First-principles data

Pb2SnBr6 (R-3m, no. 166) (at 1 GPa) was studied in r2SCAN+rVV10, where its lattice constant a equals 4.323 Å, its lattice constant c equals 54.98 Å, its density equals 5.668 g/cm³, its mean distance to the nearest neighbour equals 3.006 Å, its shortest distance from Br to its first shell of neighbours equals 2.981 Å and its longest distance from Br to its first shell of neighbours equals 3.019 Å.
Within DFT-PBEsol, BaSr3O4 (Pm-3m) is found to have a lowest optical phonon at the zone centre (negative if imaginary) of 82.25 cm⁻¹.
Within DFT-r2SCAN, YCuAu4 (R3m, no. 160) is found to have a density of 14.26 g/cm³, a mean distance to the nearest neighbour of 2.752 Å, a lattice constant a of 5.525 Å, a lattice constant c of 12.42 Å and a mean distance from the Cu site to its 6 nearest neighbours of 2.614 Å.
Within DFT-r2SCAN, LaAgOSe (P4/nmm) (+2% uniaxial strain along [001], other dimensions held) (remark: without LO-TO splitting) is found to have a highest zone-center phonon frequency of 435 cm-1.
Within SevenNet-l3i5+D3(BJ) (machine-learned potential), ZrPtO4 (I41md) is found to have a shear modulus (Hill average) of 55.23 GPa, a Young's modulus (Hill average) of 152.7 GPa, an elastic constant C11 of 404.1 GPa, an elastic constant C12 of 27.45 GPa, an elastic constant C13 of 192.8 GPa and an elastic constant C33 of 345.4 GPa.
Within SCAN+rVV10, OsTlOCl4 (C2/m) (remark: doubtful: it includes the strain energy of another functional's geometry) is found to have a formation energy of -0.90 eV/atom.
Within DFT (LDA), Mg2Zn2SeTe3 (P-4m2, no. 115) (remark: without LO-TO splitting) is found to have a highest zone-center phonon frequency of 315 cm-1.
Within DFT-r2SCAN, BaMg2Cu2 (I4/mmm, no. 139) (+0.75% uniaxial strain along [001]) (remark: without LO-TO splitting) is found to have a highest zone-center phonon frequency of 246 cm-1.